thermally driven ALD of rhodium on Rh(111) in [RhCp(η4-butadiene)]–O2–CH3OH ABC cycles (doses: 10 Pa for 2 s then 100 Pa for 10 s then 100 Pa for 10 s, with 5 s purges) was studied in a mean-field microkinetic model on rev-vdW-DF2 (worse than guessing on published processes) (remark: this model missed its lab check; the precursor already loosens a ligand as it lands; the model has no sink for the precursor's carbon, so any that stays limits growth; self-limited growth, with solid C favoured; not yet steady), where its net Rh growth per cycle (100 °C) equals 0.19 atoms/nm².